Formula, System, Method, Remark, "In 1s binding energy shift in the initial-state approximation, relative to the In mean in the pristine film [eV]", "In 1s binding energy shift without final-state effects, relative to the same atom in the absence of the defect [eV]"
amorphous indium zinc oxide with an atomic In:Zn ratio of 1:2, "In atom (bonded to 5 O; 3.51 Å from the defect) at an O vacancy (charge 0; the missing O was bonded to 1 In and 3 Zn; nearest metals Zn at 1.7 Å, Zn at 1.8 Å, In at 2.2 Å, Zn at 2.7 Å and In at 3.0 Å)", r2SCAN meta-GGA, not checked against measurements; a learned potential made the glass; it may ionize in a larger cell; includes a lasting rearrangement of the glass; with the core hole its sign may differ, 0.06, 0.12